DFT results

PBEsol + dilute-defect thermodynamics with r²SCAN vibrations gives the copper self-interstitial (Cu_{i}) in CuAl (C2/m) (in an open site, not as a dumbbell, lowest such form found, cell with β = 125°) (remark: not checked against measurements) a lg cd at thermal equilibrium, 400 °C, stoichiometric material, cd per lattice site of -3.9, a base-10 logarithm of the equilibrium number of defects per lattice site at 400 °C in off-stoichiometric material with 0.2 at.% excess aluminum of -4.5 and a base-10 logarithm of the equilibrium number of defects per lattice site at 400 °C in off-stoichiometric material with 0.2 at.% excess copper of -3.4. r²SCAN + dilute-defect thermodynamics with r²SCAN vibrations gives interstitial Al in Al3V (I4/mmm) (Al-Al dumbbell on Al's site, oriented about ⟨001⟩, D022 structure) (remark: not checked against measurements; uses lower magnetic states in which it wasn't relaxed) a lg cd at thermal equilibrium, 400 °C, stoichiometric material, cd per lattice site of -35.4, a base-10 logarithm of the equilibrium number of defects per lattice site at 400 °C in off-stoichiometric material with 0.2 at.% excess aluminum of -33.1 and a base-10 logarithm of the equilibrium number of defects per lattice site at 400 °C in off-stoichiometric material with 0.2 at.% excess vanadium of -37.2. RPBE + dilute-defect thermodynamics with r²SCAN vibrations gives Si on Co's site paired with interstitial Co in CoSi2 (Fm-3m) (lowest such form found) (remark: not checked against measurements; the vibrations may not be converged with the k-points) a lg cd at thermal equilibrium, 400 °C, stoichiometric material, cd per lattice site of -11.1, a base-10 logarithm of the equilibrium number of defects per lattice site at 400 °C in off-stoichiometric material with 0.2 at.% excess cobalt of -13.0 and a base-10 logarithm of the equilibrium number of defects per lattice site at 400 °C in off-stoichiometric material with 0.2 at.% excess silicon of -9.8. r²SCAN + dilute-defect thermodynamics with r²SCAN vibrations gives the titanium self-interstitial (Ti_{i}) in Al3Ti (I4/mmm) (Ti-Al dumbbell on Al's site, oriented about ⟨001⟩, D022 structure) (remark: not checked against measurements; uses lower magnetic states in which it wasn't relaxed) a lg cd at thermal equilibrium, 400 °C, stoichiometric material, cd per lattice site of -33.7, a base-10 logarithm of the equilibrium number of defects per lattice site at 400 °C in off-stoichiometric material with 0.2 at.% excess aluminum of -39.0 and a base-10 logarithm of the equilibrium number of defects per lattice site at 400 °C in off-stoichiometric material with 0.2 at.% excess titanium of -28.4. PBEsol + dilute-defect thermodynamics with r²SCAN vibrations predicts that the nickel self-interstitial (Ni_{i}) in Ni2Al3 (P-3m1) (in an open site, not as a dumbbell, lowest such form found) (remark: not checked against measurements) has a lg cd at thermal equilibrium, 400 °C, stoichiometric material, cd per lattice site of -3.9, a base-10 logarithm of the equilibrium number of defects per lattice site at 400 °C in off-stoichiometric material with 0.2 at.% excess aluminum of -4.8 and a base-10 logarithm of the equilibrium number of defects per lattice site at 400 °C in off-stoichiometric material with 0.2 at.% excess nickel of -2.5. RPBE + dilute-defect thermodynamics with r²SCAN vibrations gives antisite aluminum on the lutetium sublattice (AlLu) in Al3Lu (Pm-3m) (remark: not checked against measurements) a lg cd at thermal equilibrium, 400 °C, stoichiometric material, cd per lattice site of -9.8, a base-10 logarithm of the equilibrium number of defects per lattice site at 400 °C in off-stoichiometric material with 0.2 at.% excess aluminum of -2.8 and a base-10 logarithm of the equilibrium number of defects per lattice site at 400 °C in off-stoichiometric material with 0.2 at.% excess lutetium of -19.2. r²SCAN + dilute-defect thermodynamics with r²SCAN vibrations predicts that interstitial Al in Al5Mo (R-3c) (Al-Al dumbbell on Al's site, lowest such form found) (remark: not checked against measurements) has a lg cd at thermal equilibrium, 400 °C, stoichiometric material, cd per lattice site of -31.6, a base-10 logarithm of the equilibrium number of defects per lattice site at 400 °C in off-stoichiometric material with 0.2 at.% excess aluminum of -30.9 and a base-10 logarithm of the equilibrium number of defects per lattice site at 400 °C in off-stoichiometric material with 0.2 at.% excess molybdenum of -33.8. RPBE + dilute-defect thermodynamics with r²SCAN vibrations gives Al on Pd's site in Pd2Al3 (P-3m1) (remark: not checked against measurements) a lg cd at thermal equilibrium, 400 °C, stoichiometric material, cd per lattice site of -3.7, a base-10 logarithm of the equilibrium number of defects per lattice site at 400 °C in off-stoichiometric material with 0.2 at.% excess aluminum of -2.8 and a base-10 logarithm of the equilibrium number of defects per lattice site at 400 °C in off-stoichiometric material with 0.2 at.% excess palladium of -4.9. RPBE + dilute-defect thermodynamics with r²SCAN vibrations gives the aluminum vacancy (VAl) in Al3Y (P63/mmc) (remark: the same calculation in r2SCAN missed its lab check on diffusion in compounds) a lg cd at thermal equilibrium, 400 °C, stoichiometric material, cd per lattice site of -9.7, a base-10 logarithm of the equilibrium number of defects per lattice site at 400 °C in off-stoichiometric material with 0.2 at.% excess aluminum of -11.6 and a base-10 logarithm of the equilibrium number of defects per lattice site at 400 °C in off-stoichiometric material with 0.2 at.% excess yttrium of -6.2. RPBE + dilute-defect thermodynamics with r²SCAN vibrations gives Si on W's site in W5Si3 (I4/mcm) (site of multiplicity 4 and symmetry -42m) (remark: not checked against measurements) a lg cd at thermal equilibrium, 400 °C, stoichiometric material, cd per lattice site of -9.1, a base-10 logarithm of the equilibrium number of defects per lattice site at 400 °C in off-stoichiometric material with 0.2 at.% excess silicon of -5.7 and a base-10 logarithm of the equilibrium number of defects per lattice site at 400 °C in off-stoichiometric material with 0.2 at.% excess tungsten of -10.4. PBEsol + dilute-defect thermodynamics with r²SCAN vibrations gives Ru on Al's site in Ru2Al3 (I4/mmm) (site of multiplicity 4 and symmetry 4mm) (remark: not checked against measurements; uses lower magnetic states in which it wasn't relaxed) a lg cd at thermal equilibrium, 400 °C, stoichiometric material, cd per lattice site of -14.2, a base-10 logarithm of the equilibrium number of defects per lattice site at 400 °C in off-stoichiometric material with 0.2 at.% excess aluminum of -25.5 and a base-10 logarithm of the equilibrium number of defects per lattice site at 400 °C in off-stoichiometric material with 0.2 at.% excess ruthenium of -2.8. RPBE + dilute-defect thermodynamics with r²SCAN vibrations gives antisite aluminum on the zirconium sublattice (AlZr) in Zr4Al3 (P6/mmm) (site of multiplicity 2 and symmetry 6mm) (remark: not checked against measurements) a lg cd at thermal equilibrium, 400 °C, stoichiometric material, cd per lattice site of -10.2, a base-10 logarithm of the equilibrium number of defects per lattice site at 400 °C in off-stoichiometric material with 0.2 at.% excess aluminum of -3.3 and a base-10 logarithm of the equilibrium number of defects per lattice site at 400 °C in off-stoichiometric material with 0.2 at.% excess zirconium of -17.1. RPBE + dilute-defect thermodynamics with r²SCAN vibrations gives the zirconium self-interstitial (Zr_{i}) in ZrAl (Cmcm) (in an open site, not as a dumbbell, lowest such form found) (remark: not checked against measurements) a lg cd at thermal equilibrium, 400 °C, stoichiometric material, cd per lattice site of -25.9, a base-10 logarithm of the equilibrium number of defects per lattice site at 400 °C in off-stoichiometric material with 0.2 at.% excess aluminum of -29.0 and a base-10 logarithm of the equilibrium number of defects per lattice site at 400 °C in off-stoichiometric material with 0.2 at.% excess zirconium of -22.9. RPBE + dilute-defect thermodynamics with r²SCAN vibrations gives the palladium vacancy (VPd) in Pd2Si (P-62m) (site of multiplicity 3 and symmetry m2m, lowest such form found) (remark: the same calculation in r2SCAN missed its lab check on diffusion in compounds; the vibrations may not be converged with the k-points; the crystal distorts easily, so it may depend on the cell; may be far off, as the crystal is nearly unstable) a lg cd at thermal equilibrium, 400 °C, stoichiometric material, cd per lattice site of -8.1, a base-10 logarithm of the equilibrium number of defects per lattice site at 400 °C in off-stoichiometric material with 0.2 at.% excess palladium of -10.7 and a base-10 logarithm of the equilibrium number of defects per lattice site at 400 °C in off-stoichiometric material with 0.2 at.% excess silicon of -5.1. RPBE + dilute-defect thermodynamics with r²SCAN vibrations predicts that antisite aluminum on the rhenium sublattice (AlRe) in Re2Al (I4/mmm) (remark: not checked against measurements) has a lg cd at thermal equilibrium, 400 °C, stoichiometric material, cd per lattice site of -9.5, a base-10 logarithm of the equilibrium number of defects per lattice site at 400 °C in off-stoichiometric material with 0.2 at.% excess aluminum of -2.7 and a base-10 logarithm of the equilibrium number of defects per lattice site at 400 °C in off-stoichiometric material with 0.2 at.% excess rhenium of -16.3. r²SCAN + dilute-defect thermodynamics with r²SCAN vibrations gives Si on Mo's site paired with interstitial Mo in Mo3Si (Pm-3n) (lowest such form found) (remark: not checked against measurements) a lg cd at thermal equilibrium, 400 °C, stoichiometric material, cd per lattice site of -43.9, a base-10 logarithm of the equilibrium number of defects per lattice site at 400 °C in off-stoichiometric material with 0.2 at.% excess molybdenum of -51.4 and a base-10 logarithm of the equilibrium number of defects per lattice site at 400 °C in off-stoichiometric material with 0.2 at.% excess silicon of -36.5.